With ωB97M-V//ωB97X-D3(BJ), we obtain for the gas-phase dissociation PH2(OSiMe3) → PH2 + OSiMe3 (remark: not checked against measurements) a bond dissociation energy at 0 K of 3.99 eV.

With DFT-PBEsol, we obtain for the aluminum self-interstitial in intermetallic Al3Lu (Pm-3m) (remark: the same calculation in r2SCAN missed its lab check on diffusion in compounds) a migration barrier of 0.08 eV and an activation energy of diffusion, formation plus migration (stoichiometric crystal at 300 °C) of 2.20 eV.

Calculations on an O atom (neighbours Ga at 1.95 Å (which has 4 O), Zn at 1.98 Å (4 O), Ga at 2.06 Å (5 O), Zn at 2.11 Å (4 O); H at 2.26 Å; 2.26 Å from the defect) at interstitial H (charge 0; as H on metal; nearest metals Zn at 1.8 Å, Ga at 2.1 Å, Ga at 2.4 Å, Ga at 2.6 Å and Ga at 3.3 Å) in melt-quenched amorphous InGaZnO4 (quench rate 3 K/ps) with HSE06 on r2SCAN geometries (remark: a learned potential made the glass; the structure isn't a minimum in HSE06; this form is never the stable one in HSE06) yield a net s spin on the atom (in its PAW sphere) of 0.007 electrons and a net p spin on the atom (in its PAW sphere) of 0.129 electrons.

Calculations on an O atom (neighbours Ga at 1.82 Å (which has 3 O), Zn at 1.97 Å (4 O), In at 2.26 Å (6 O); 1.74 Å from the defect) at an O vacancy (charge 0; the missing O was bonded to 1 In, 1 Ga and 1 Zn; nearest metals Ga at 1.4 Å, Zn at 2.0 Å, In at 2.0 Å, In at 3.3 Å and Zn at 3.4 Å) in amorphous In-Ga-Zn oxide (In:Ga:Zn = 2:3:1) with r2SCAN ΔSCF (remark: not checked against measurements; a learned potential made the glass) yield a core-level O 1s binding-energy shift (relative to its element's mean in the defect-free film) of -0.63 eV.

Calculations on an O atom (bonded to 3 In and 1 Ga at 1.87 to 2.25 Å) in amorphous phase of In-Ga-Zn-O with 2:2:1 cation stoichiometry (pristine, quenched model 1) with HSE06 on r2SCAN geometries (remark: such values missed their lab check; a learned potential made the glass) yield a quadrupole coupling C_Q of ¹⁷O of -2.65 MHz.

With RPBE on r2SCAN geometries, we obtain for titanium diffusion by exchange with a vacancy in Re (rhenium) (P63/mmc) (substituting for Re, as a complex with a vacant Re site) (remark: not checked against measurements) a migration barrier (in all three dimensions) of 1.57 eV, a top of the highest hop in which the guest moves (above the lowest guest-vacancy pair) of 0.24 eV and a solute-vacancy binding energy (positive if they attract) of 0.22 eV.

Calculations on Th substituting for Ir at the Σ5 (210)[001] symmetric tilt grain boundary in fcc Ir (one Th atom per 0.17 nm² of boundary, pulled along its normal at 0 K with the lateral lattice held, 30-site bicrystal 3.9 Å across at its narrowest with boundaries 13 Å apart) with RPBE (remark: not checked against measurements; usually a few % past an instability) yield an ideal tensile strength (the highest normal stress) of 21.4 GPa.

With r2SCAN+rVV10, we obtain for the reaction Si-N + H2O → Si-OH + H-N of one molecule with one Si-N bond in non-crystalline SiCN hydrogenated to 39 at.% H (cell formula Si36N22C28H54) (one typical scissile bond (1.72 Å), attack at Si bearing 3 N and 1 C, leaving-group N attached to 1 H and 2 Si at 118° and 128° to the scissile bond) (remark: barely checked against measurements; the glass is a bond-switching model; other bonds change too; probably about 0.2 eV too low, to judge by coupled cluster on molecules; leaves out any barrier to the bond's final parting) a transition-state energy (relative to the free gas and the empty glass) of 1.64 eV and an activation barrier (from the molecule's lowest state beside the bond) of 1.95 eV.

Calculations on the reactant adduct in the vapor-phase ligand-exchange step MoOF4 + AlH3 → MoH(O)F3 + AlH2F (singlet spin state) with r2SCAN-D4//ωB97X-D3(BJ) (remark: not checked against measurements) yield an enthalpy at 298 K relative to the separated reactants of -72.6 kJ/mol.

With transition-state theory on HSE06-D3(BJ)//r2SCAN+rVV10, we obtain for the reaction C5H13O2Si* + H2 → C5H14O2Si + H* at a full inhibitor layer of trimethoxy(propyl)silane (bound by Si(nPr)(OMe)3 + H* → SiC5H13O2* + CH4O; 2.5 per nm²) on amorphous HfO2 with 6.7 OH per nm² (1.19 nm² cell, gas at 10 Pa) (remark: r2SCAN+rVV10 missed its lab check on layers' densities and losses; a higher saddle may lie on the way; one patch of a glass that a learned potential made; the reference surface relaxed to a lower form) a Arrhenius activation energy of the reaction from the adsorbed state (250 °C) of 1.92 eV, a log10 of the rate constant of the reaction from the adsorbed state in s⁻¹ (250 °C) of -10.2, a log10 of the reverse rate constant in s⁻¹ (250 °C) of 10.4 and a log10 of the reaction probability per collision (250 °C) of -22.1.

Calculations on gaseous [MgBr2]2 (name: magnesium dibromide dimer) with ωB97X-D3(BJ) yield a Mg-Mg distance of 3.290 Å and a shortest Mg-Br distance of 2.320 Å.

With G0W0@r2SCAN on r2SCAN+rVV10 geometries, we obtain for ZnO in the wurtzite structure ((0001)-oriented film, +3% biaxial strain) (remark: the same calculation in HSE06 missed its lab check; an electronic state is unsure) a calculated band gap of 3.1 eV.

With HSE06 on r2SCAN+rVV10 geometries, we obtain for monoclinic (P21/c) ZrO2 with Ge on 6.25% of the cation sites (clamped to the polar phase's (001) plane at 0% biaxial strain, in its own lowest orientation, one quasi-random Zr30Ge2O64 cell) (remark: not checked against measurements) a highest filled level relative to the polar Pca21 film's (aligned at the anions) of 0.08 eV and a lowest empty level relative to the polar Pca21 film's (aligned at the anions) of -0.40 eV.

With DD-PBE0 on HSE06 geometries, we obtain for oxygen incorporated on the nitrogen sublattice paired with a nitrogen monovacancy in AlN (aluminium nitride) (charge -1, spin 1/2, about Cs symmetry, nucleus: Al with 3 N at 1.91 to 1.95 Å, 2.65 Å from the atom with the most spin, mean of 2 alike) a quadrupole coupling eQVzz/h of ²⁷Al of 5.66 MHz and a net spin on the atom (in its Voronoi cell) of 0.196 electrons.

Calculations on N(CH3)3/CoAl(110), Al/Co-terminated surface (slab area 0.91 × 10⁻¹⁴ cm² per cell) with RPBE//rev-vdW-DF2 (remark: not checked against measurements) yield a mean adsorption energy per adsorbate (negative if bound) (1.1 per nm²) of -0.07 eV and a mean adsorption energy per adsorbate (negative if bound) (2.2 per nm²) of 0.23 eV.

With r2SCAN-D4//ωB97X-D3(BJ), we obtain for gaseous Sn(SH)4 (name: tetrakis(sulfanyl)tin) (remark: not checked against measurements) a vertical ionization energy of 8.93 eV, an adiabatic ionization energy of 8.75 eV, a vertical electron affinity of 0.47 eV, an adiabatic electron affinity of 1.70 eV and an anion vertical detachment energy of 2.70 eV.

With HSE06 at r2SCAN's lattice, we obtain for magnesium incorporated on the gallium sublattice paired with the hydrogen interstitial in beta-gallia (charge 0, at a 6-fold site of Ga, C1 symmetry, local vibrational mode: the highest of 2, mainly a stretch of O-H) (remark: rough, as the stretch pulls hard on its neighbours) a harmonic wavenumber of 3561 cm-1.

With rev-vdW-DF2//r2SCAN+rVV10, we obtain for the reaction H(g) + Cl* → HCl(g) (abstraction by a radical) at a surface Ge atom on chlorine-terminated Ge(111) surface (slab model with a 1.25 nm² lateral cell) (remark: r2SCAN+rVV10 missed its lab check on barriers) an activation barrier (from the adsorbed state) of -0.01 eV, a transition-state energy (relative to the separated reactants) of -0.05 eV, a reverse barrier (from the adsorbed products) of 1.21 eV and an overall barrier (largest rise from any state to a later one, desorption included) of 0.14 eV.

Calculations on tetrakis(dimethylamido)hafnium adsorbed on a full inhibitor layer of tris(dimethylamino)(methyl)silane (bound by SiMe(NMe2)3 + H* → SiC5H15N2* + C2H7N; 1.4 per nm²) on non-crystalline SiO2 with 4.1 surface OH groups per square nanometer (1.45 nm² of surface per supercell) with transition-state theory on HSE06-D3(BJ)//r2SCAN+rVV10 (remark: not checked against measurements; one patch of a glass that a learned potential made; the slab has a lower form; with estimated vibrations) yield a Arrhenius activation energy of molecular desorption (250 °C) of 0.88 eV, a log10 of the rate constant of molecular desorption in s⁻¹ (150 °C) of 8.6, a log10 of the rate constant of molecular desorption in s⁻¹ (250 °C) of 10.6 and a log10 of the rate constant of molecular desorption in s⁻¹ (350 °C) of 12.0.

Calculations on interstitial P in zinc-blende GeSi (F-43m) with r2SCAN with HSE06 band edges (remark: a lower state may be missing; a charge may not be stable) yield a zero phonon line (electron capture at charge +1) of 0.62 eV, a relaxation energy (electron capture at charge +1) of 0.52 eV, a mean phonon energy (electron capture at charge +1) of 18 meV, a lower bound on the Huang Rhys factor (electron capture at charge +1) of 29.7 and a classical barrier to nonradiative capture (electron capture at charge +1) of 0.00 eV.

Calculations on aqueous-phase Ge–F hydrolysis of Ge(OH)3-F by H2O (model with 3 extra explicit waters, reacting associatively in pure water) with ωB97M-V/SMD//B3LYP-D4 (remark: this method missed its lab check) yield a gas-phase electronic part of the Gibbs energy barrier at 25 °C of -15.8 kJ/mol, a continuum solvation part of the Gibbs energy barrier at 25 °C of 7.1 kJ/mol, a zero-point part of the Gibbs energy barrier at 25 °C of 2.8 kJ/mol, a thermal enthalpy part of the Gibbs energy barrier at 25 °C of -3.4 kJ/mol and an entropic (-TΔS) part of the Gibbs energy barrier at 25 °C of 49.7 kJ/mol.

With r2SCAN-D4/SMD//B3LYP-D4, we obtain for HF2⁻-induced splitting of GeH2(SiH3)-SiH3 (SiGe model cluster) at its Ge–Si bond under aqueous conditions (with 3 extra water molecules treated explicitly, 1 mol L⁻¹ etchant, direct pathway involving no adduct) (remark: this method missed its lab check; the change with temperature is unreliable; ωB97M-V's barriers for Ge and SiGe are far above those from measured etch rates) a log10 of the Eyring rate per bond in s⁻¹ (80 °C, 1 mol/L of etchant) of -11.7.

Calculations on F on C's site in 4H-SiC (P63mc) (on the 2b site with 4 Si neighbours at a mean 1.88 Å) with DFT-HSE06 yield a distance from the F atom to its nearest neighbour, Si (charge -1) of 1.64 Å and a displacement of the F atom from the lattice site (charge -1) of 0.86 Å.

With r2SCAN ΔSCF on r2SCAN+rVV10 geometries, we obtain for an O atom (bonded to H and C, and to Ti of the surface) of intact adsorbed MeOH on pristine anatase TiO2(101) (surface coverage 0.86 nm⁻²) (remark: not checked against measurements) a core-level O 1s binding-energy shift (relative to O bonded to H and C in gaseous MeOH) of 0.12 eV, an initial-state part of the O 1s shift (relative to O bonded to H and C in gaseous MeOH) of 2.11 eV and a final-state (screening) part of the O 1s shift (relative to O bonded to H and C in gaseous MeOH) of -1.99 eV.

Calculations on the Sc + Ir system (two neutral atoms in free space) (most stable electronic state found, E = 0 for the dissociated atoms) with scalar-relativistic LDA (remark: not checked against measurements; lacks spin-orbit coupling, which matters here) yield an interaction energy (1.6 Å apart) of -3.347 eV and an interaction energy (1.8 Å apart) of -7.309 eV.

With DFT-PBEsol, we obtain for Mg-doped polar orthorhombic HfO2 (Pca2₁) with Mg on 3.12% of cation sites and charge-compensating vacancies on 1.56% of O sites ((001) layer under equibiaxial strain of +1%, one Hf31MgO63 special quasi-random cell, domain-wall-free switching with interchange of spacer and polar sublayers) (remark: not checked against measurements) a switching barrier of 36.3 meV per formula unit, an energy of the reversed state relative to the start, with the dopants left in place of 15.0 meV per formula unit and a spontaneous polarization (half the charge switched along c) of 48.3 μC/cm².

Calculations on the reaction O-H* + Mo(NtBu)2(NMe2)2 → O-Mo(NtBu)(NHtBu)(NMe2)2* (Mo(NtBu)2(NMe2)2 = bis(tert-butylimido)bis(dimethylamido)molybdenum) on amorphous WO3 with an OH density of 4.1 nm⁻², as a model of native W oxide (surface cell area 1.46 nm², p = 10 Pa) with transition-state theory on rev-vdW-DF2//r2SCAN+rVV10 (remark: this method missed its lab check on sticking probabilities; no saddle was found; one patch of a glass that a learned potential made; the product can fall back, so it assumes a further step that takes 1 s; with estimated vibrations) yield a log10 of the net rate per site in s⁻¹, ignoring competing reactions (150 °C) of 0.4, a log10 of the net rate per site in s⁻¹, ignoring competing reactions (250 °C) of -3.1, a log10 of the net rate per site in s⁻¹, ignoring competing reactions (350 °C) of -5.5 and a log10 of the net rate per site in s⁻¹, ignoring competing reactions (450 °C) of -7.2.

With DFT-HSE06, we obtain for the F-decorated Ge dangling-bond defect (two Ge-Ge back bonds, one Ge-O back bond) close to the Ge(001)-GeO2 interface (at a depth of 0.8 Å in the Ge from interface 1) (remark: one site in one model; the site was built around H, so may be tight; a lower structure may be missing; not checked against measurements) a passivation reaction energy (negative if exothermic) exchanging atoms with F2 molecules (Fermi level at mid-gap of Ge) of -3.66 eV and a passivation reaction energy (negative if exothermic) from HF, releasing 1/2 H2 (Fermi level at mid-gap of Ge) of -0.75 eV.

With B3LYP-D4/C-PCM, we obtain for the first transition state in the aqueous cleavage of the Si-O bond of SiF3-OB(OH)2 (a cluster model of borosilicate glass) by water (3 further explicit waters, in pure water, associative path; at this point: Si-O forms) a Si-O distance (bond to the leaving group) of 1.591 Å, a magnitude of the imaginary frequency of 79 cm-1, a Si-O distance (forming bond) of 2.483 Å and an angle between the forming bond and the bond to the leaving group of 82 degrees.

Calculations on an NbOI2-type monolayer of NbOI2 (at +2% biaxial strain, relaxed from a polar start) with PBEsol with spin-orbit coupling (remark: not checked against measurements) yield a valence band maximum relative to the vacuum above (at X) of -5.187 eV and a conduction band minimum relative to the vacuum above (at Γ) of -4.374 eV.

Calculations on an O atom (of a hydroxyl; neighbours Zn at 2.02 Å (which has 4 O), Zn at 2.05 Å (5 O); H at 0.971 Å; 0.97 Å from the defect) at an O vacancy holding two H (charge +2; as one H on metal and a hydroxyl; the missing O was bonded to 1 Ga and 3 Zn; nearest metals Ga at 1.9 Å, Zn at 1.9 Å, Zn at 2.1 Å, Zn at 2.8 Å and Zn at 3.3 Å) in a-GaZnO (Ga:Zn = 1:2) with HSE06 on r2SCAN geometries (remark: such values missed their lab check; a learned potential made the glass) yield a quadrupole coupling C_Q of ¹⁷O of -6.42 MHz and a field-gradient asymmetry η of 0.23.

Calculations on the Rh(CO)2 + SiH3Cl abstraction channel of the gas-phase RhCl(CO)2 + SiH3 reaction with PW6B95-D3(BJ)//ωB97X-D3(BJ) (remark: the same calculation in ωB97M-V missed its lab check on activation energies; the saddle lies below the separated products) yield an activation enthalpy at 298 K (from separated reactants, doublet path) of -145.8 kJ/mol.